Calculated properties

Crystal  Symmetry  System  Theory  Remark  Result
pristine W(110)  -  C atom (bonded to 3 H and C) of intact adsorbed BuSH, areal coverage of 0.88 per square nanometer  r²SCAN ΔSCF on r²SCAN+rVV10 geometries  its lab check passed, but had no case like this; at best metastable, as a reacted form is lower; the hole is probably overscreened in this small cell  C 1s binding energy (referenced to the Fermi level, calibrated to one measured line) 284.95 eV
O vacancy near the interface of Al-doped HfO₂/SiO₂ on Si(001)  -  0.8 Å into the amorphous SiO2 from interface 2, the first interface of SiO2 with HfO2, total charge 0, reaction: Si-Si + H2 → Si-H + H-Si  HISS  one path at one site in one model; an end point may not be fully relaxed; may include a change elsewhere in the stack; more than one step, with one saddle converged; not checked against measurements  energy of the transition state with respect to the neutral site plus free H₂ 3.02 eV
SnO2 (P42/mnm) with Se on 3.12% of the O sites (1.7×10²¹ cm⁻³)  -  periodic array of neutral dopants, at the undoped r2SCAN lattice, site symmetry m, no spin-orbit coupling  HSE06 on r²SCAN geometries  not checked against measurements; another form is close in energy, and other methods may prefer it  Ω_cell × rms electron–dopant matrix element Mkk′ for k and k′ 0.82 Å⁻¹ apart at 1.90 eV from the band edge 47 eV Å³
surface reaction CoH(PF₃)₃_ads → CoH(PF₃)₂_ads + PF₃_ads over Co(0001)  -  -  optB88-vdW//rev-vdW-DF2  this method puts whole depositions too far uphill  ΔE_rxn (species adsorbed separately) -0.04 eV
interstitial H near the interface of Al2SiO5 on GaN(0001)  -  0.3 Å into the GaN from interface 2, the N face, (000-1), of GaN against Al2SiO5, bonded to 1 N at charge +1, bonded to 1 Si at charge -1  HSE06 hybrid DFT  one site in one model; one charge is only metastable; the H stays a proton, with its electrons on the stack's own atoms; this method missed its lab check; includes rebonding  Franck–Condon (vertical) charge transition level, 0 → +1, above the GaN valence band edge 1.52 eV; reorganization energy in the final charge state, q = 0 → +1 2.26 eV; ΔQ (+1/0) 9.7 amu^½ Å
bare GaN(10-10)  -  ordered monolayer of the carboxylic acid C12H24O3 (R-COOH → RCOO* + H*, R = 11-hydroxyundecyl, H* on a surface anion), 2.43 molecules per nm², 2 per cell  optB88-vdW on rev-vdW-DF2 geometries  not checked against measurements  reaction energy per molecule relative to the uncoated surface and gas-phase molecules (negative = favorable) -4.74 eV
non-crystalline Ga₂O₃  -  Ga atom (bonded to 4 O; 3.20 Å from the defect) at an O vacancy holding one H (charge -1; as H on metal; the missing O was bonded to 3 Ga; nearest metals Ga at 1.4 Å, Ga at 1.7 Å, Ga at 2.1 Å, Ga at 3.1 Å and Ga at 3.5 Å)  r2SCAN meta-GGA  not checked against measurements; a learned potential made the glass; metals trap two of the electrons; without the cell's charged background, about 0.2 eV higher per unit of positive charge; with the core hole its sign may differ  initial-state contribution to the Ga 1s binding energy shift from the average over Ga atoms in the defect-free film -0.01 eV; ΔEB(Ga 1s, initial state) with respect to the same site in the defect-free cell -0.22 eV
bare zinc-blende ZnS(110)  -  C atom (bonded to 3 H and Si; one of 3 alike) of intact adsorbed SiMe3(NMe2), areal coverage of 0.82 per square nanometer  HSE06 ΔSCF on r²SCAN+rVV10 geometries  its lab check passed, but had no case like this  C 1s BE (vs. E_vac of the adsorbate-free surface, one-point calibration to experiment) 289.80 eV
the gas-phase dissociative ionization e⁻ + PtHMe(cod) → PtHMe⁺ + cod + 2 e⁻  -  cod: 1,5-cyclooctadiene  B2GP-PLYP-D3(BJ)//ωB97X-D3(BJ)  not checked against measurements  thermochemical onset at 0 K 11.54 eV
bare TiN(100) surface  -  Ta atom (bonded to 5 F, and to N of the surface) of intact adsorbed TaF5, areal coverage of 0.86 per square nanometer  PBEsol ΔSCF on r²SCAN+rVV10 geometries  its lab check passed, but had no case like this; its calibration, in a metal, may not carry over; less sure for a transition metal in a compound  Ta 4f7/2 binding energy (referenced to the Fermi level, calibrated to one measured line) 25.37 eV
alpha-Al₂O₃  #167  Cr_Al center, charge -1, spin 2, about C1 symmetry, nucleus: Cr with 6 O at 1.97 to 2.20 Å, part of the defect and with the most spin  r²SCAN on HSE06 geometries  not checked against measurements  nuclear quadrupole coupling e²qQ/h of ⁵³Cr -37.9 MHz
an N vacancy near the interface of SiO2 on the polar faces of Al0.25Ga0.75N  -  5.9 Å into the Al0.25Ga0.75N from interface 2, the N face, (000-1), of Al0.25Ga0.75N against SiO2, total charge +1, reaction: the N vacancy + H2 → 2 H on its cations  HSE06 hybrid DFT  one path at one site in one model; the H2 is bound to the site; not checked against measurements  back-reaction barrier, Eb,rev 2.17 eV
2H-MoS₂  #194  F_S–O_S pair, 2H polytype, at the measured lattice, charge -1, atom: Mo with 1 O at 2.06 Å, 1 F at 2.14 Å and 4 S at 2.38 to 2.41 Å, 2.1 Å from the defect  r²SCAN ΔSCF  such values missed their lab check, which had only other elements  Mo 3d initial-state CLS vs. defect-free bulk -0.05 eV
bare Ru(0001) surface  -  band of the C-O stretch of O bonded to C and Ru (the lower in wavenumber of 2 such; one mode per cell) at the reacting site before the step W(CO)5* → W(CO)4* + CO* (earlier: W(CO)6 dissociates at its bond to CO), 1.0 nm² supercell  DFT (PBEsol)  -  mean length of the bonds involved in the stretch 1.241 Å
CaTiO₃ (perovskite, 8 f.u. cell, 6 Ba in place of Ca, 6 Zr in place of Ti)  -  one quasi-random realization, no residual stress  HSE06 on r²SCAN+rVV10 geometries  not checked against measurements; the perovskite cell's tilts and polarity may come from its cation order  ΔEf w.r.t. 0.25 CaTiO₃ + 0.75 BaZrO₃ (both perovskite) 210.8 meV per formula unit
zircon-type ZrSiO₄  -  In_Si center, Δμi = 0 for all elements, relative to the elemental phases  HSE06 hybrid DFT  not checked against measurements  ΔHf (EF = E_VBM + Eg/2) 6.70 eV; thermodynamically stable charge state at EF = E_VBM + Eg/2 -1 e; formation energy (charge -1, Fermi level at VBM) 9.93 eV; formation energy (charge -3, Fermi level at VBM) 21.89 eV